{"formula": "Nb3GaSi", "sg": "#65", "xc": "r2SCAN", "bulk modulus [GPa]": 191}
{"formula": "ScSbS3", "sg": "#11", "xc": "r²SCAN+D4", "bulk modulus [GPa]": 34}
{"formula": "SrPtGe2", "sg": "#63", "xc": "r2SCAN", "bulk modulus [GPa]": 73}
{"formula": "Cu2MgGeSe4", "sg": "#121", "xc": "r2SCAN", "bulk modulus [GPa]": 63}
{"formula": "Na2Ga2Ge", "sg": "#63", "xc": "r2SCAN", "bulk modulus [GPa]": 33}
{"formula": "Li2ThN2", "sg": "#147", "case": "NSP calculation", "xc": "r2SCAN", "bulk modulus [GPa]": 118}
{"formula": "Ba2IrO4", "sg": "#139", "xc": "r2SCAN", "bulk modulus [GPa]": 125}
{"formula": "Fe9Co2", "sg": "#12", "xc": "r2SCAN", "bulk modulus [GPa]": 186}
{"formula": "Pt7CdSi2", "sg": "#139", "xc": "r2SCAN", "bulk modulus [GPa]": 217}
{"formula": "SrGe4O9", "sg": "#5", "xc": "r2SCAN", "bulk modulus [GPa]": 128}
{"formula": "AcIr3Zn2", "sg": "#191", "xc": "r2SCAN", "bulk modulus [GPa]": 171}
{"formula": "Mg4Al3", "sg": "#191", "xc": "r²SCAN+rVV10", "bulk modulus [GPa]": 56}
{"formula": "ScNiCu", "sg": "#62", "xc": "r2SCAN", "bulk modulus [GPa]": 125}
{"formula": "HfCo2Si2", "sg": "#139", "xc": "r2SCAN", "bulk modulus [GPa]": 207}
{"formula": "Tm2Ru", "sg": "#140", "xc": "r2SCAN", "bulk modulus [GPa]": 87}
{"formula": "Co3Ni5", "sg": "#65", "xc": "r2SCAN", "bulk modulus [GPa]": 219}